Crystal & Space group & System & Theory & Remark & Result \\
\hline
CuAl2-type Ta$_2$Ni & I4/mcm, tetragonal & - & HSE06 & - & D(E) averaged from about 0.4 eV below to about 0.4 eV above E$_F$ 0.673 states/eV per atom \\
MoPt2-type WPt$_2$ & - & substitutional Ca impurity at the Pt site, 25% Ca substitution & WC & - & D(E) averaged from about 0.4 eV below to about 0.4 eV above E$_F$ 0.751 states/eV per atom \\
Sc$_6$Ru$_6$ZnGa$_{17}$ & Fm$\bar{3}$m, cubic & - & HSE06 & - & D(E) averaged from about 0.4 eV below to about 0.4 eV above E$_F$ 0.279 states/eV per atom \\
FeB (iron monoboride) & Cmcm, orthorhombic & substitutional Sc impurity at the Fe site, 1 out of 12 & r²SCAN & - & D(E) averaged from about 0.4 eV below to about 0.4 eV above E$_F$ 0.496 states/eV per atom; near-E$_F$ spin polarization -29.20 %; total spin magnetic moment of the cell 21.72 Bohr magnetons; maximum spin magnetic moment on a single atom 2.270 Bohr magnetons \\
KZrTe$_2$ & R3m, rhombohedral & substitutional Br impurity at the Te site (site 2 of 2), 1 out of 14 & HSE06 & doubtful: the cells may differ in a second way, such as a distortion that only some of them made, so their differences needn't come from the stated change & D(E) averaged from about 0.4 eV below to about 0.4 eV above E$_F$ 0.246 states/eV per atom \\
MgIrCuAl & F$\bar{4}$3m, cubic & substitutional Ni impurity at the Ir site, 1 out of 8 & r2SCAN-L & doubtful & D(E) averaged from about 0.4 eV below to about 0.4 eV above E$_F$ 0.377 states/eV per atom \\
Ti2TaMoAl8 & Pmm2 & Zn substituting for Al (site 3 of 8), 1 in 16 & BEEF-vdW & - & D(E) averaged from about 0.4 eV below to about 0.4 eV above E$_F$ 0.521 states/eV per atom \\
Pt$_3$GaO$_8$ & R$\bar{3}$m, rhombohedral & neutral Ga antisite on the Pt site, 24 atoms per supercell & GAM & - & D(E) averaged from about 0.4 eV below to about 0.4 eV above E$_F$ 0.682 states/eV per atom \\
Ni$_9$Hf$_7$Ti$_2$ & Cm, monoclinic & - & WC & - & D(E) averaged from about 0.4 eV below to about 0.4 eV above E$_F$ 0.994 states/eV per atom \\
Fe6CoSi & P4/mmm & neutral Fe-on-Co antisite, 32-atom cell & r²SCAN & - & D(E) averaged from about 0.4 eV below to about 0.4 eV above E$_F$ 0.566 states/eV per atom; near-E$_F$ spin polarization -38.61 %; total spin magnetic moment of the cell 68.73 Bohr magnetons; maximum spin magnetic moment on a single atom 2.810 Bohr magnetons \\
YWC2 & Pnma & - & PBEsol & - & D(E) averaged from about 0.4 eV below to about 0.4 eV above E$_F$ 0.321 states/eV per atom \\
Fe$_2$Hf$_3$Si$_4$ & C2/m, monoclinic & - & HISS & - & D(E) averaged from about 0.4 eV below to about 0.4 eV above E$_F$ 0.268 states/eV per atom \\
CaGe$_2$ (calcium digermanide) & P$\bar{3}$m1, trigonal & neutral Ca vacancy defect (8-fold site), 36 atoms per supercell & HSE06 & - & D(E) averaged from about 0.4 eV below to about 0.4 eV above E$_F$ 0.117 states/eV per atom \\
YGaAl$_2$ & P4/mmm, tetragonal & neutral Ga vacancy defect, 32 atoms per supercell & r2SCAN+SOC & - & D(E) averaged from about 0.4 eV below to about 0.4 eV above E$_F$ 0.354 states/eV per atom \\
Hf$_2$NiAl$_3$ & P6$_3$/mmc, hexagonal & substitutional Mo impurity at the Hf site, 1 out of 12 & r²SCAN & - & D(E) averaged from about 0.4 eV below to about 0.4 eV above E$_F$ 0.718 states/eV per atom \\
YAu$_2$Si$_2$ & I4/mmm, tetragonal & neutral Au self-interstitial, 25 atoms per supercell & SOGGA & - & D(E) averaged from about 0.4 eV below to about 0.4 eV above E$_F$ 0.280 states/eV per atom \\